Simulation summary

La2AsH3 in #164, temperature: 300, bands: hse06, carriers: holes, doping: 19 | strained cells' levels (r²SCAN, without spin-orbit coupling) | hole deformation potential: 1.9 eV
CuBe2BS4 in I-4, temperature: 600, bands: hse06, carriers: holes, doping: 19 | strained cells' levels (r²SCAN, without spin-orbit coupling) | hole deformation potential: 1.3 eV
Al4Ga2O9 in #15, temperature: 300, carriers: holes, doping: 19 | r²SCAN | hole deformation potential: 1.8 eV | electronic relative permittivity ε_el provided to AMSET: 3.4 | AMSET input static dielectric constant ε_0: 11.4 | effective energy of the polar optical phonons: 89 meV | longitudinal elastic modulus (AMSET input): 437 GPa
sodium thioantimonate(III) (Na3SbS3) in #198 | strained cells' levels (r²SCAN, without spin-orbit coupling) | hole deformation potential: 0.6 eV